First-principles data

- K2PbSnAs2 (No. 156), neutral Sn-on-As antisite (SnAs) (next to 3 Sn), cell size N_atoms = 24: DFT-HSE06 calculated largest eigenvalue gap in the neighborhood of the Fermi level 0.606 eV, calculated highest occupied to lowest unoccupied eigenvalue gap 0.000 eV